Relaxed structures from a DFT study of the reaction O-H* + [Cu(iPr-amd)]2 → O-Cu2(iPr-amd)* + HiPr-amd (first ligand exchange; iPr-amd = N,N'-diisopropylacetamidinato) on α-cristobalite SiO2(101) with 4.9 single silanols per nm²

They can include metastable forms, forms that only their symmetry keeps from distorting, and reference structures, such as a clean host or a free molecule. Many lattices were held, and may come from another functional. Learned potentials proposed many of the starting structures, and made any amorphous part.

A slab (16 C, 2 Cu, 50 H, 4 N, 64 O and 32 Si atoms), relaxed in r2SCAN+rVV10 with the first 40 atoms held:
168
Lattice="12.8567 0 0 -2.0524 12.6918 0 0 0 27.5" pbc="T T F"
H 7.08 2.814 6
H 3.353 5.987 6
H -0.375 9.16 6
H 8.755 12.333 6
H 1.73 0.184 6.474
H 10.859 3.357 6.474
H 7.132 6.53 6.474
H 3.405 9.703 6.474
O 5.86 1.102 7.332
O 2.133 4.275 7.332
O 11.262 7.448 7.332
O 7.535 10.621 7.332
Si 6.589 2.542 7.355
Si 2.862 5.715 7.355
Si -0.866 8.888 7.355
Si 8.264 12.061 7.355
Si 2.254 0.295 7.843
O 9.267 0.518 7.773
Si 11.383 3.467 7.843
O 5.539 3.691 7.773
Si 7.656 6.64 7.843
O 1.812 6.864 7.773
Si 3.929 9.813 7.843
O 10.941 10.037 7.773
O 0 2.816 7.898
O 9.129 5.989 7.898
O 5.402 9.162 7.898
O 1.675 12.335 7.898
Si 5.232 0.017 8.345
O 2.383 1.84 8.29
Si 1.505 3.19 8.345
O 11.512 5.013 8.29
Si 10.634 6.363 8.345
O 7.785 8.186 8.29
Si 6.907 9.536 8.345
O 4.058 11.358 8.29
O 7.806 2.577 8.414
O 4.078 5.75 8.414
O 0.351 8.923 8.414
O 9.481 12.096 8.414
Si 1.645 8.068 8.848
Si 10.777 11.239 8.849
Si 9.107 1.719 8.856
O 10.409 2.676 8.866
Si 5.377 4.894 8.861
O 6.684 5.843 8.867
O 2.957 9.013 8.869
O -0.772 12.19 8.868
O 5.281 0.629 9.835
O 1.542 3.823 9.828
O 10.66 6.991 9.83
O 6.966 10.146 9.835
O 1.377 7.521 10.343
O 10.541 10.669 10.34
O 8.924 1.157 10.361
O 5.168 4.364 10.379
O 0.108 2.1 11.204
O 9.212 5.3 11.235
O 5.53 8.449 11.232
O 1.785 11.619 11.235
Si 4.632 0.339 11.28
Si 0.874 3.527 11.26
Si 9.995 6.72 11.27
Si 6.308 9.872 11.28
O 3.602 1.546 11.598
O -0.171 4.704 11.615
O 8.975 7.917 11.623
O 5.281 11.08 11.585
Si 9.389 1.344 11.904
Si 5.623 4.533 11.928
Si 1.895 7.668 11.866
Si 11.064 10.842 11.861
O 3.373 7.035 11.963
O -0.325 10.196 12.004
O 10.873 0.752 12.143
O 7.107 3.938 12.139
O 9.475 2.905 12.319
O -1.66 12.398 12.282
O 5.784 0.343 12.413
Si 12.428 1.093 12.364
O 2.029 3.527 12.396
Si 8.655 4.293 12.384
O 5.694 6.076 12.414
O 11.157 6.714 12.396
Si 4.878 7.479 12.358
O 2.009 9.206 12.362
O 7.454 9.878 12.424
Si 1.198 10.609 12.365
Si 3.352 2.659 12.744
Si -0.387 5.84 12.75
O 8.354 0.532 12.838
O 0.889 6.829 12.817
Si 8.792 9.038 12.785
O 10.039 10.067 12.84
Si 5.065 12.176 12.763
O 4.601 3.681 12.858
O 4.963 8.327 13.73
O -0.181 1.81 13.815
O 8.842 5.015 13.84
O 1.331 11.405 13.77
H 3.246 0.933 14.137
H 0.739 1.785 14.12
O 3.022 1.879 14.143
H 4.927 10.441 14.146
H 9.753 5.047 14.169
O -0.706 5.123 14.18
H 8.475 7.376 14.22
O 8.68 8.319 14.236
O 4.893 11.411 14.178
H -0.45 4.194 14.256
H 3.215 5.918 14.325
H 0.32 8.689 14.522
H 4.572 8 14.584
H 1.492 10.908 14.614
H 7.248 10.81 15.193
C 2.737 5.858 15.306
H 1.873 6.528 15.3
H 2.37 4.834 15.432
H -1.209 8.387 15.358
H 5.312 1.304 15.497
C -0.148 8.609 15.506
H -0.579 10.654 15.795
H 6.921 0.7 15.906
H 6.565 6.289 15.997
H 0.307 7.76 16.029
C 6.047 1.225 16.303
H 4.562 5.549 16.325
N 4.131 7.623 16.3
Cu 2.757 8.93 16.292
C 0.014 9.886 16.313
N 1.44 10.287 16.339
C 7.406 10.936 16.265
C 3.7 6.215 16.426
H 8.442 11.244 16.432
H 3.1 0.822 16.468
H -0.231 12.303 16.52
H 6.348 2.237 16.592
H 7.801 8.897 16.589
H 6.748 11.744 16.606
C 5.391 7.959 16.688
N 5.725 9.232 16.795
C 1.773 11.517 16.816
C 6.396 6.858 16.917
Cu 4.412 10.561 16.871
C 7.124 9.642 17.015
C 0.721 12.593 16.955
N 3.031 11.797 17.103
H 7.351 7.236 17.265
C 5.482 0.463 17.501
H 6.025 6.157 17.668
H 11.273 9.364 17.682
C -0.539 9.69 17.72
C 3.061 5.983 17.793
H 4.619 1.01 17.893
H 2.767 4.936 17.918
H 2.165 6.607 17.893
H 2.602 0.139 18.009
H 0.044 8.919 18.236
H -0.487 10.604 18.315
H 5.357 12.553 18.282
C 7.393 9.793 18.509
C 6.506 0.377 18.626
H 3.745 6.253 18.602
H 8.42 10.125 18.689
H 6.711 10.534 18.938
H 6.794 1.379 18.957
H 7.234 8.851 19.04
H 4.053 12.516 19.479

A slab (16 C, 2 Cu, 50 H, 4 N, 64 O and 32 Si atoms), relaxed in r2SCAN+rVV10 with the first 40 atoms held:
168
Lattice="12.8567 0 0 -2.0524 12.6918 0 0 0 27.5" pbc="T T F"
H 7.08 2.814 6
H 3.353 5.987 6
H -0.375 9.16 6
H 8.755 12.333 6
H 1.73 0.184 6.474
H 10.859 3.357 6.474
H 7.132 6.53 6.474
H 3.405 9.703 6.474
O 5.86 1.102 7.332
O 2.133 4.275 7.332
O 11.262 7.448 7.332
O 7.535 10.621 7.332
Si 6.589 2.542 7.355
Si 2.862 5.715 7.355
Si -0.866 8.888 7.355
Si 8.264 12.061 7.355
Si 2.254 0.295 7.843
O 9.267 0.518 7.773
Si 11.383 3.467 7.843
O 5.539 3.691 7.773
Si 7.656 6.64 7.843
O 1.812 6.864 7.773
Si 3.929 9.813 7.843
O 10.941 10.037 7.773
O 0 2.816 7.898
O 9.129 5.989 7.898
O 5.402 9.162 7.898
O 1.675 12.335 7.898
Si 5.232 0.017 8.345
O 2.383 1.84 8.29
Si 1.505 3.19 8.345
O 11.512 5.013 8.29
Si 10.634 6.363 8.345
O 7.785 8.186 8.29
Si 6.907 9.536 8.345
O 4.058 11.358 8.29
O 7.806 2.577 8.414
O 4.078 5.75 8.414
O 0.351 8.923 8.414
O 9.481 12.096 8.414
Si 10.775 11.239 8.847
Si 9.104 1.715 8.864
O 10.408 2.673 8.866
Si 5.378 4.897 8.863
O 6.688 5.842 8.867
Si 1.644 8.069 8.85
O 2.958 9.01 8.869
O -0.774 12.19 8.868
O 5.281 0.627 9.836
O 1.536 3.806 9.838
O 10.651 6.979 9.837
O 7.036 10.163 9.814
O 10.526 10.664 10.334
O 8.907 1.159 10.37
O 5.172 4.41 10.398
O 1.363 7.542 10.353
O 5.505 8.49 11.126
O 0.056 2.118 11.225
Si 6.302 9.91 11.218
O 1.718 11.653 11.21
Si 4.633 0.338 11.283
Si 0.861 3.523 11.269
O 9.239 5.266 11.261
Si 9.994 6.703 11.279
O 5.287 11.134 11.433
O 3.648 1.587 11.604
O -0.151 4.733 11.62
O 8.956 7.885 11.64
Si 9.322 1.3 11.934
Si 1.875 7.717 11.875
Si 11.025 10.843 11.859
Si 5.601 4.615 11.951
O 3.359 7.1 11.97
O -0.364 10.199 12.018
O 10.827 0.748 12.171
O 7.077 4.021 12.204
Si 4.868 7.575 12.303
O -1.704 12.402 12.276
O 5.758 0.27 12.431
Si 12.38 1.094 12.373
O 9.385 2.862 12.374
O 2.005 3.499 12.416
Si 8.644 4.29 12.421
O 5.667 6.166 12.432
O 11.161 6.724 12.405
O 1.98 9.255 12.371
O 7.412 9.862 12.398
Si 1.153 10.651 12.354
Si 3.367 2.684 12.753
Si -0.376 5.863 12.757
O 0.887 6.87 12.847
Si 8.748 9.031 12.774
O 9.993 10.064 12.829
Si 5.028 12.049 12.769
O 8.312 0.448 12.856
O 4.563 3.77 12.872
O 4.947 8.422 13.684
H 4.933 9.444 13.723
O 1.261 11.476 13.745
O -0.218 1.795 13.835
O 8.881 5.026 13.867
O 4.88 11.063 13.993
H 3.311 0.95 14.133
H 0.708 1.777 14.119
O 3.092 1.898 14.162
H -0.451 4.196 14.237
O -0.678 5.134 14.189
H 9.802 5.054 14.167
H 8.51 7.369 14.214
O 8.604 8.33 14.237
H 3.297 6.067 14.523
H 1.442 11.02 14.602
H 5.816 1.476 14.715
H 0.08 9.064 14.681
H 7.259 11.183 14.916
H 4.34 8.055 15.195
H 1.961 6.797 15.424
H 7.28 0.88 15.504
C 2.823 6.129 15.506
C 6.378 1.483 15.651
C -0.189 8.915 15.73
H 2.454 5.131 15.758
H -1.245 8.632 15.765
H 6.691 2.512 15.854
Cu 4.457 11.047 15.958
C 7.411 11.42 15.97
H 0.399 8.073 16.115
H 8.449 11.734 16.118
N 4.214 8.006 16.237
H -0.62 10.937 16.181
H 6.763 12.266 16.224
H 6.739 6.76 16.339
H 2.749 1.03 16.43
Cu 2.803 9.325 16.364
N 1.452 10.608 16.405
H 4.673 5.954 16.532
N 3.065 12.256 16.524
C 3.795 6.607 16.571
H 7.837 9.445 16.583
N 5.743 9.721 16.585
C 0.056 10.163 16.568
C 5.505 8.464 16.709
C 1.811 11.893 16.691
C 5.537 0.945 16.801
H 4.664 1.598 16.892
C 7.115 10.221 16.854
C 2.827 0.205 17.141
C 6.475 7.425 17.17
H -0.212 12.461 17.256
H 7.387 7.865 17.559
H 7.199 0.355 18.043
C 3.188 6.567 17.962
H 6.037 6.804 17.955
H 2.259 7.149 17.979
C -0.278 9.878 18.031
H 3.117 0.634 18.104
C 6.308 0.986 18.118
H -1.318 9.553 18.14
H 2.956 5.538 18.248
C 7.242 10.565 18.333
H 6.63 2.004 18.353
H 0.372 9.078 18.402
H 8.233 10.977 18.54
H 6.493 11.312 18.61
H 3.858 6.992 18.715
H -0.12 10.753 18.666
H 5.7 0.608 18.945
H 7.091 9.689 18.97

A slab (16 C, 2 Cu, 50 H, 4 N, 64 O and 32 Si atoms), relaxed in r2SCAN+rVV10 with the first 40 atoms held:
168
Lattice="12.8567 0 0 -2.0524 12.6918 0 0 0 27.5" pbc="T T F"
H 7.08 2.814 6
H 3.353 5.987 6
H -0.375 9.16 6
H 8.755 12.333 6
H 1.73 0.184 6.474
H 10.859 3.357 6.474
H 7.132 6.53 6.474
H 3.405 9.703 6.474
O 5.86 1.102 7.332
O 2.133 4.275 7.332
O 11.262 7.448 7.332
O 7.535 10.621 7.332
Si 6.589 2.542 7.355
Si 2.862 5.715 7.355
Si -0.866 8.888 7.355
Si 8.264 12.061 7.355
Si 2.254 0.295 7.843
O 9.267 0.518 7.773
Si 11.383 3.467 7.843
O 5.539 3.691 7.773
Si 7.656 6.64 7.843
O 1.812 6.864 7.773
Si 3.929 9.813 7.843
O 10.941 10.037 7.773
O 0 2.816 7.898
O 9.129 5.989 7.898
O 5.402 9.162 7.898
O 1.675 12.335 7.898
Si 5.232 0.017 8.345
O 2.383 1.84 8.29
Si 1.505 3.19 8.345
O 11.512 5.013 8.29
Si 10.634 6.363 8.345
O 7.785 8.186 8.29
Si 6.907 9.536 8.345
O 4.058 11.358 8.29
O 7.806 2.577 8.414
O 4.078 5.75 8.414
O 0.351 8.923 8.414
O 9.481 12.096 8.414
Si 9.102 1.719 8.849
Si 10.774 11.241 8.849
O 10.408 2.671 8.866
Si 5.379 4.892 8.856
O 6.682 5.848 8.865
Si 1.65 8.067 8.861
O 2.958 9.015 8.866
O -0.771 12.185 8.868
O 5.294 0.632 9.833
O 1.553 3.804 9.833
O 10.669 6.998 9.827
O 6.936 10.165 9.828
O 8.868 1.148 10.341
O 10.505 10.697 10.344
O 5.194 4.332 10.361
O 1.444 7.539 10.38
O 0.107 2.107 11.234
O 9.234 5.281 11.206
O 5.487 8.476 11.23
O 1.801 11.626 11.22
Si 4.634 0.357 11.276
Si 0.904 3.518 11.278
Si 10.003 6.706 11.261
Si 6.27 9.897 11.266
O 3.607 1.566 11.578
O -0.123 4.729 11.593
O 8.962 7.887 11.616
O 5.249 11.095 11.61
Si 9.388 1.325 11.862
Si 5.659 4.519 11.903
Si 1.898 7.713 11.929
Si 11.025 10.848 11.866
O 10.858 0.684 12.01
O -0.354 10.214 11.957
O 7.144 3.928 12.138
O 3.383 7.122 12.144
O 9.52 2.884 12.277
O 5.747 6.082 12.317
Si 1.15 10.661 12.35
O 5.779 0.358 12.421
Si 12.381 1.098 12.367
O 2.058 3.523 12.407
Si 8.698 4.27 12.363
O 11.16 6.706 12.395
Si 4.933 7.473 12.383
O 1.966 9.258 12.409
O 7.432 9.895 12.392
O -1.716 12.387 12.36
Si -0.374 5.837 12.742
O 8.361 0.549 12.837
Si 3.388 2.659 12.758
O 4.625 3.706 12.838
Si 8.742 9.022 12.75
O 10.019 10.011 12.822
Si 5.064 12.209 12.779
O 0.875 6.86 12.857
O 1.236 11.519 13.716
O 12.519 1.897 13.771
O 8.941 4.983 13.817
O 5.131 8.202 13.836
H 3.244 0.918 14.132
H -0.479 4.109 14.134
H 9.858 4.954 14.129
O -0.705 5.054 14.14
O 3.21 1.889 14.169
H 6.04 8.219 14.169
O 8.415 8.307 14.18
H 4.786 10.524 14.198
O 4.952 11.476 14.223
H 8.687 7.384 14.269
H -0.439 9.105 14.339
H -0.147 1.415 14.616
H 0.87 11.193 14.582
H 9.512 11.895 14.576
H 5.597 1.293 15.091
C -0.929 9.069 15.315
H 11.074 9.752 15.288
H 7.986 11.614 15.425
H 1.625 4.5 15.461
H 11.545 8.053 15.454
C 9.05 11.829 15.564
H 10.68 1.187 15.843
H 3.252 3.922 15.837
H 2.88 9.479 15.958
H 9.502 10.981 16.092
C 5.8 1.437 16.154
C 2.382 4.442 16.249
H 6.845 1.741 16.272
N 0.472 10.835 16.298
Cu -0.894 12.15 16.301
C 11.279 0.421 16.357
N 12.706 0.82 16.359
H 0.884 8.755 16.356
C 0.028 9.432 16.439
H 5.162 2.257 16.505
H -0.539 4.045 16.476
H 2.678 5.462 16.515
H 4.149 12.096 16.509
H 11.038 2.839 16.569
C 1.74 11.168 16.662
C 0.192 2.051 16.828
N 2.08 12.44 16.762
C 5.538 0.159 16.937
Cu 2.827 1.083 16.86
C 2.744 10.062 16.875
C 12.001 3.13 16.979
N 1.453 2.328 17.101
H 3.713 10.438 17.189
C 1.86 3.692 17.472
H 2.391 9.374 17.646
C 10.746 0.237 17.775
C -0.625 9.226 17.803
H 7.644 12.619 17.754
H 1.008 4.24 17.888
H -0.939 8.187 17.94
H -1.51 9.868 17.889
H 11.854 3.379 18.034
H 3.815 3.108 18.193
H 9.274 12.153 18.285
C 5.852 0.34 18.418
H 10.82 1.154 18.364
H 6.886 0.665 18.562
C 2.922 3.624 18.562
H 0.059 9.495 18.614
H 5.189 1.096 18.852
H 3.217 4.631 18.871
H 3.648 12.101 18.973
H 2.554 3.08 19.436

A slab (16 C, 2 Cu, 50 H, 4 N, 64 O and 32 Si atoms), relaxed in r2SCAN+rVV10 with the first 40 atoms held:
168
Lattice="12.8567 0 0 -2.0524 12.6918 0 0 0 27.5" pbc="T T F"
H 7.08 2.814 6
H 3.353 5.987 6
H -0.375 9.16 6
H 8.755 12.333 6
H 1.73 0.184 6.474
H 10.859 3.357 6.474
H 7.132 6.53 6.474
H 3.405 9.703 6.474
O 5.86 1.102 7.332
O 2.133 4.275 7.332
O 11.262 7.448 7.332
O 7.535 10.621 7.332
Si 6.589 2.542 7.355
Si 2.862 5.715 7.355
Si -0.866 8.888 7.355
Si 8.264 12.061 7.355
Si 2.254 0.295 7.843
O 9.267 0.518 7.773
Si 11.383 3.467 7.843
O 5.539 3.691 7.773
Si 7.656 6.64 7.843
O 1.812 6.864 7.773
Si 3.929 9.813 7.843
O 10.941 10.037 7.773
O 0 2.816 7.898
O 9.129 5.989 7.898
O 5.402 9.162 7.898
O 1.675 12.335 7.898
Si 5.232 0.017 8.345
O 2.383 1.84 8.29
Si 1.505 3.19 8.345
O 11.512 5.013 8.29
Si 10.634 6.363 8.345
O 7.785 8.186 8.29
Si 6.907 9.536 8.345
O 4.058 11.358 8.29
O 7.806 2.577 8.414
O 4.078 5.75 8.414
O 0.351 8.923 8.414
O 9.481 12.096 8.414
Si 9.103 1.718 8.852
O 10.408 2.672 8.866
Si 5.378 4.892 8.856
O 6.681 5.848 8.866
Si 1.648 8.066 8.856
O 2.956 9.015 8.868
Si 10.778 11.243 8.851
O -0.768 12.188 8.866
O 5.312 0.651 9.817
O 1.551 3.813 9.831
O 10.642 6.99 9.833
O 6.929 10.157 9.836
O 8.893 1.13 10.344
O 5.179 4.331 10.358
O 1.417 7.52 10.361
O 10.548 10.714 10.358
Si 4.641 0.367 11.246
O 0.107 2.106 11.212
O 1.866 11.607 11.213
Si 0.899 3.519 11.273
O 9.235 5.306 11.281
Si 10.01 6.728 11.294
O 5.507 8.483 11.288
Si 6.303 9.896 11.296
O 3.58 1.548 11.527
O -0.127 4.717 11.616
O 8.994 7.925 11.667
O 5.28 11.094 11.662
Si 9.413 1.319 11.866
Si 5.66 4.491 11.899
Si 1.925 7.666 11.892
Si 11.084 10.883 11.875
O 10.887 0.691 12.044
O 3.405 7.05 12.033
O -0.295 10.246 11.982
O 7.141 3.881 12.096
O 9.527 2.878 12.262
O 5.751 6.044 12.346
Si 1.232 10.628 12.339
O 5.789 0.42 12.383
Si 12.412 1.109 12.371
O 2.055 3.5 12.404
Si 8.681 4.251 12.388
O 11.2 6.732 12.39
Si 4.933 7.433 12.388
O 2.024 9.214 12.37
O 7.471 9.902 12.413
O -1.646 12.425 12.358
Si 3.384 2.627 12.724
O 8.392 0.528 12.845
O 4.63 3.655 12.826
Si -0.359 5.842 12.757
Si 8.811 9.073 12.802
O 10.079 10.073 12.843
Si 5.051 12.25 12.774
O 0.92 6.831 12.851
O 1.405 11.446 13.733
O 12.532 1.921 13.778
O 8.825 4.88 13.88
O 5.127 8.051 13.882
H 3.289 0.835 14.045
H 5.022 9.002 14.006
O 3.189 1.8 14.106
H -0.478 4.152 14.191
O -0.695 5.097 14.17
H 9.723 5.066 14.186
H -0.255 8.966 14.183
O 4.767 11.55 14.225
O 8.696 8.453 14.293
H 0.267 1.641 14.498
H 7.99 7.818 14.451
H 3.841 11.629 14.492
H 0.983 11.112 14.576
H 8.96 11.64 14.604
H 1.709 3.905 14.951
H 10.203 0.453 15.053
C -0.614 8.761 15.193
H -0.825 7.69 15.261
H 11.298 9.298 15.324
H 7.362 11.591 15.374
C 8.325 12.111 15.362
H 5.3 1.737 15.492
C 1.979 4.023 16.002
H 1.344 8.67 16.004
H 3.241 9.756 16.045
H 11.136 2.878 16.149
H 2.968 3.576 16.139
H 2.049 5.093 16.218
N 0.577 10.635 16.237
C 0.398 9.165 16.254
H 9.731 10.012 16.42
Cu -1.004 11.655 16.373
Cu 2.417 0.922 16.621
C 5.364 1.772 16.581
N 0.826 1.932 16.628
N 12.385 0.01 16.67
H -0.002 3.88 16.726
C 1.744 11.167 16.684
C 9.018 12.039 16.718
C 12.486 1.333 16.773
N 1.87 12.482 16.777
H 3.988 12.48 16.834
H 6.333 2.197 16.86
H 4.581 2.448 16.941
C 0.951 3.373 16.915
C 11.265 2.195 16.994
C 2.895 10.233 16.97
H 10.352 1.616 17.084
C 5.202 0.392 17.2
C 9.184 10.595 17.167
H 8.204 10.125 17.287
H 3.74 10.732 17.432
H 8.389 12.524 17.474
C -0.067 8.689 17.63
H 2.578 9.427 17.633
H -0.148 7.598 17.653
H 11.374 2.805 17.893
H -1.052 9.111 17.85
H 9.718 10.541 18.12
C 1.325 3.583 18.382
H 0.614 9.003 18.425
H 2.298 3.12 18.583
H 1.393 4.648 18.624
C 5.262 0.471 18.722
H 0.594 3.119 19.05
H 6.197 0.93 19.055
H 4.428 1.079 19.089
H 3.125 12.173 19.179

A slab (16 C, 2 Cu, 50 H, 4 N, 64 O and 32 Si atoms), relaxed in r2SCAN+rVV10 with the first 40 atoms held:
168
Lattice="12.8567 0 0 -2.0524 12.6918 0 0 0 27.5" pbc="T T F"
H 7.08 2.814 6
H 3.353 5.987 6
H -0.375 9.16 6
H 8.755 12.333 6
H 1.73 0.184 6.474
H 10.859 3.357 6.474
H 7.132 6.53 6.474
H 3.405 9.703 6.474
O 5.86 1.102 7.332
O 2.133 4.275 7.332
O 11.262 7.448 7.332
O 7.535 10.621 7.332
Si 6.589 2.542 7.355
Si 2.862 5.715 7.355
Si -0.866 8.888 7.355
Si 8.264 12.061 7.355
Si 2.254 0.295 7.843
O 9.267 0.518 7.773
Si 11.383 3.467 7.843
O 5.539 3.691 7.773
Si 7.656 6.64 7.843
O 1.812 6.864 7.773
Si 3.929 9.813 7.843
O 10.941 10.037 7.773
O 0 2.816 7.898
O 9.129 5.989 7.898
O 5.402 9.162 7.898
O 1.675 12.335 7.898
Si 5.232 0.017 8.345
O 2.383 1.84 8.29
Si 1.505 3.19 8.345
O 11.512 5.013 8.29
Si 10.634 6.363 8.345
O 7.785 8.186 8.29
Si 6.907 9.536 8.345
O 4.058 11.358 8.29
O 7.806 2.577 8.414
O 4.078 5.75 8.414
O 0.351 8.923 8.414
O 9.481 12.096 8.414
Si 10.775 11.238 8.849
Si 9.107 1.72 8.854
O 10.409 2.677 8.864
Si 5.377 4.89 8.856
O 6.681 5.845 8.866
Si 1.651 8.069 8.856
O 2.956 9.019 8.866
O -0.774 12.188 8.867
O 5.274 0.64 9.829
O 1.526 3.827 9.827
O 10.667 7 9.825
O 6.925 10.172 9.827
O 10.523 10.661 10.336
O 8.936 1.155 10.358
O 5.176 4.315 10.356
O 1.448 7.525 10.365
O 0.097 2.13 11.237
O 9.186 5.327 11.211
O 5.481 8.492 11.228
O 1.754 11.657 11.231
Si 4.607 0.374 11.27
Si 0.864 3.558 11.268
Si 9.981 6.739 11.255
Si 6.257 9.918 11.271
O 3.583 1.591 11.573
O -0.168 4.751 11.617
O 8.96 7.942 11.588
O 5.24 11.121 11.617
Si 9.398 1.368 11.897
Si 5.642 4.511 11.896
Si 1.909 7.716 11.908
Si 11.041 10.838 11.857
O -0.344 10.198 11.996
O 7.123 3.915 12.136
O 3.384 7.105 12.133
O 10.87 0.761 12.163
O 9.513 2.936 12.282
O 5.743 6.075 12.285
O -1.679 12.395 12.266
O 5.754 0.391 12.406
Si 12.427 1.1 12.382
O 2.027 3.574 12.395
Si 8.667 4.306 12.366
O 11.128 6.74 12.396
Si 4.934 7.471 12.371
O 2.006 9.265 12.363
O 7.423 9.921 12.397
Si 1.168 10.652 12.365
Si 3.343 2.692 12.734
Si 8.742 9.056 12.745
O 8.336 0.595 12.83
O 4.606 3.701 12.846
Si -0.401 5.886 12.752
O 0.86 6.891 12.827
O 10.015 10.052 12.836
Si 5.044 12.247 12.776
O -0.161 1.781 13.844
O 8.881 5.033 13.817
O 5.133 8.17 13.826
O 1.292 11.471 13.752
H 0.772 1.79 14.114
O 2.988 1.914 14.126
H 6.041 8.279 14.142
H 3.292 0.993 14.183
H 9.782 4.984 14.169
O -0.735 5.175 14.182
H 8.658 7.37 14.212
O 8.433 8.309 14.164
O 4.931 11.578 14.239
H -0.393 4.283 14.319
H 4.595 10.679 14.345
H -0.499 9.358 14.419
H 1.22 11.032 14.644
H 2.446 7.217 14.855
H 5.648 1.383 15.058
C -0.542 8.942 15.428
H 2.462 5.56 15.481
H 0.24 8.184 15.518
H 11.343 8.45 15.535
H 7.512 10.469 15.653
C 2.508 6.617 15.764
H 4.61 6.54 15.887
H 6.811 12.066 15.891
H 1.335 0.168 16.007
C 5.805 1.631 16.11
H 5.977 2.709 16.19
H -1.158 10.769 16.303
H 6.71 1.109 16.441
H 1.633 6.837 16.386
N 0.957 10.642 16.385
C 7.356 11.261 16.39
C 3.792 6.912 16.519
Cu 2.434 9.469 16.526
C -0.38 10.021 16.491
H 3.748 1.785 16.565
H 7.201 8.47 16.569
H 6.201 7.022 16.671
N 3.934 8.361 16.713
H 8.337 11.639 16.699
C 1.108 11.952 16.719
N 2.322 12.467 16.802
C 1.926 0.102 16.927
Cu 3.832 11.368 16.946
C 4.602 1.223 16.953
C 5.13 8.886 17
C 6.36 8.012 17.092
N 5.264 10.199 17.202
H 2.161 1.109 17.256
C 6.564 10.758 17.596
H 3.667 5.084 17.685
H -0.769 12.338 17.683
C 3.8 6.159 17.848
C -0.585 9.439 17.887
H 11.273 9.004 17.991
H 7.834 0.013 18.13
H 6.66 7.88 18.136
H 0.156 8.652 18.07
H 7.157 9.992 18.109
C 4.807 1.572 18.423
H 4.73 6.309 18.4
H 5.015 2.639 18.547
H 2.977 6.517 18.476
C 6.346 11.888 18.595
H -0.453 10.2 18.661
H 5.652 1.005 18.828
H 7.304 12.292 18.934
H 3.923 1.32 19.016
H 5.781 11.54 19.464
